substitutional Y on the Zr site in amorphous Zr$_{41}$Si$_{11}$N$_{48}$, mean value over the sites sampled by r2SCAN (remark: not checked against measurements; a learned potential made the glass; some hops don't start from their lowest state; sites were chosen for an easy hop of the host's atom) -> migration energy for exchange with a neighbouring Zr vacancy 1.43 eV
substitutional Re on the Zr site in amorphous ZrB$_2$, mean value over the sites sampled by RPBE on r2SCAN geometries (remark: not checked against measurements; a learned potential made the glass; the electronic state varies in some hops; sites were chosen for an easy hop of the host's atom) -> migration energy for exchange with a neighbouring Zr vacancy 2.36 eV, activation energy offset from zirconium self-diffusion by vacancy hopping (migration energy difference minus vacancy binding energy) 0.92 eV